Computed values

α-cristobalite SiO2(101) with 4.9 single silanols per nm², band of the Si-O stretch of OH bonded to Hf and Si (one mode per cell) at the reacting site after the step O-Hf(C5H5)(OH)2* + H2O → O-Hf(OH)3* + CpH (earlier: HfCp(NMe2)3 binds at O-H and loses NMe2 as HNMe2, then H2O replaces the grafted group's NMe2 with OH, releasing HNMe2 (twice)), 1.6 nm² cell by r²SCAN+rVV10 (remark: such values missed their lab check in r2SCAN+rVV10; the product may have lower forms) => harmonic frequency 892 1/cm, harmonic frequency with H replaced by D 894 1/cm